With DFT (r2SCAN), we obtain for Al13Ti3O21 [R-3] a volume per atom of 8.9 A^3/atom.